Formula & Space group & System & Theory & Remark & E_pl of the lowest plasmon mode (best-conducting or average polarization) [eV] \\
\hline
orthorhombic Sr4NiPd & Pmc2_1, no. 26 & wavelength: 633, thickness: 10 & PBEsol, for the best-conducting or the mean polarisation & - & 6.84 \\
tetragonal Ni5InP & P4/mmm, no. 123 & wavelength: 633, thickness: 10 & r2SCAN, for the best-conducting or the mean polarisation & - & 15.15 \\
orthorhombic SrNiIn4 & Cmcm, no. 63 & - & r2SCAN+rVV10, for the best-conducting or the mean polarisation & - & 11.67 \\
rhombohedral Nb2CN & R-3m, no. 166 & - & r2SCAN, for the best-conducting or the mean polarisation & above a zero of ε1 at 3.17 eV that is too damped to count & 18.10 \\
hexagonal Zr5ZnSb3 & P6_3/mcm, no. 193 & - & r2SCAN, for the best-conducting or the mean polarisation & above a zero of ε1 at 0.83 eV that is too damped to count & 17.78 \\
rhombohedral UScC2 & R-3m, no. 166 & wavelength: 633, thickness: 10 & PBEsol, for the best-conducting or the mean polarisation & above a zero of ε1 at 1.01 eV that is too damped to count & 17.53 \\
Zr4C2NH & R-3m & - & r2SCAN+rVV10, for the best-conducting or the mean polarisation & - & 16.21 \\
Hf2SnN MAX phase & P6_3/mmc, no. 194 & - & r2SCAN+rVV10, for the best-conducting or the mean polarisation & - & 16.67 \\
orthorhombic CaCu2CdZn2 & Cmmm, no. 65 & - & r2SCAN, for the best-conducting or the mean polarisation & - & 11.28 \\
Ca2Tl5N & P-3m1 & wavelength: 633, thickness: 10 & r2SCAN+rVV10, for the best-conducting or the mean polarisation & - & 10.40 \\
orthorhombic Li4Y3Si4 & Immm, no. 71 & - & r2SCAN, for the best-conducting or the mean polarisation & - & 14.55 \\
cubic Pt6In2B & Fm-3m, no. 225 & wavelength: 633, thickness: 10 & PBEsol, for the best-conducting or the mean polarisation & - & 18.14 \\
Cu2BeZn & P4/mmm & wavelength: 800, thickness: 10 & PBE, for the best-conducting or the mean polarisation & - & 14.65 \\
cubic CaAl & Pm-3m, no. 221 & - & r2SCAN, for the best-conducting or the mean polarisation & - & 11.87 \\
trigonal K2Na6Ni3Ga4 & P-3m1, no. 164 & - & r2SCAN+rVV10, for the best-conducting or the mean polarisation & above a zero of ε1 at 3.74 eV that is too damped to count & 5.59 \\
orthorhombic TiOCl & Pmmn, no. 59 & - & r2SCAN, for the best-conducting or the mean polarisation & - & 2.35 \\